Computed values

formula, symmetry, system, method, result
monoclinic C₂₀H₈S₂, P2₁/c, at 2 gigapascals, rVV10, calculated Eg 1.72 eV
cubic Nb₆CoPt, Pm3̄, -, HSE06, total magnetic moment per atom 0.12 μ_B/atom
cubic Rb₂LiAsF₆, Fm3̄m, -, rVV10, formation energy -2.72 eV atom⁻¹
UAuP2, I4/mmm, -, LDA, volume per atom 16.7 A^3/atom